{"compound": "TiMoN2", "space_group": "P-6, no. 174", "method": "DFT-PBEsol", "E_form [eV atom⁻¹]": -1.27}
{"compound": "KLaTi2O6", "space_group": "Amm2, no. 38", "method": "DFT-PBE", "E_form [eV atom⁻¹]": -3.04}